DFT results

## calcite-type iron(III) borate, neutral V$_{O}$, cell size N$_{atoms}$ = 40
DFT-HSE06 results
theoretical largest eigenvalue gap in the neighborhood of the Fermi level: 0.832 eV
theoretical energy separation between the highest filled and lowest empty states: 0.379 eV
net μ$_{spin}$ per cell: 0.000 Bohr magnetons
max. atomic spin moment m$_s$: 4.235 Bohr magnetons

## Ti-Cu-Al compound TiCu$_6$Al$_6$ (C2/m, no. 12), neutral C$_{i}$, cell size N$_{atoms}$ = 26
DFT-HSE06 results
DOS within ~0.4 eV of E$_F$: 0.244 states/eV per atom

## epsilon-dititanium nitride, vanadium-for-titanium substitution, 25% V doping
WC results
remark: doubtful: the average over energy may be far from the value at the Fermi level itself, and can even change the other way
DOS within ~0.4 eV of E$_F$: 0.595 states/eV per atom

## Ag2GaBO4 (I-4)
DFT-HSE06 results
theoretical largest eigenvalue gap in the neighborhood of the Fermi level: 2.070 eV
theoretical energy separation between the highest filled and lowest empty states: 2.070 eV